Task: estimate the r2SCAN+rVV10 result for Ra$_{2}$RuH$_{6}$ (radium ruthenium hydride) (Fm$\bar{3}$m).
Answer: net magnetization 0.00 Bohr magnetons per atom

Task: estimate the GGA-PBE result for intermetallic Y$_{2}$MgGa$_{2}$ (P4/mbm).
Answer: cell volume per atom 23.5 A^3/atom

Q: What does r²SCAN give for cubic perovskite TlCdF$_{3}$?
A: The ρ is 7.24 g/cm^3, the signed distance to the hull of all other phases (positive above) is 8 meV atom⁻¹ and the cohesive energy of the solid is 3.41 eV atom⁻¹.
Measurements on it find a density of 7.309 g/cm³ (perovskite (cubic), 298 K, X-ray).

Task: estimate the r²SCAN result for the (112) surface of LaPt2B2C (I4/mmm).
Answer: surface energy σ 1.10 J m⁻²